Calculated properties

Q: What does r2SCAN meta-GGA give for Ca2AlAsS2 in R3m?
A: The calculated E_gap is 1.68 eV.

Q: What does DD-r2SCANH with spin-orbit coupling give for YAcNb₂O₈ in I4̄?
A: The E_g^dir − E_g (DD-r2SCANH) is 0.17 eV.

Q: What does r2SCAN meta-GGA give for GeTa₄O₁₂ in I4̄?
A: The magnetization M is 0.00 Bohr magnetons per atom.

Task: estimate the DFT (PBE) result for LuNiSn in P6̄2m.
Answer: cell volume per atom 19.3 Å³/atom

Task: estimate the r2SCAN+D4 result for Si₂H₅O(OH) in P2₁.
Answer: magnetization M 0.00 Bohr magnetons per atom

Task: estimate the r2SCAN+rVV10 result for CsAuBr₃ in I4/mcm.
Answer: cell volume per atom 32.9 Å³/atom

Task: estimate the r2SCAN meta-GGA result for CaRu2As2 in I4/mmm.
Answer: elastic shear modulus 58.6 GPa and Young's modulus E 148 GPa

Q: What does r2SCAN+U give for CuCrF₆ in P2₁/c?
A: The D_calc is 4.18 g/cm3 and the E_compound − E_competing phases is 9 meV per atom.